Simulation summary

r2SCAN+rVV10 run on monoclinic P21/c Hf0.5Zr0.5O2 co-doped with Y (6.25%) and W (3.12%) on the cation sublattice, stress-free, one quasi-random Zr15Hf14Y2WO64 cell finished: unit-cell angle β = 99.1 degrees, cell volume normalized per cation site = 34.87 Å^3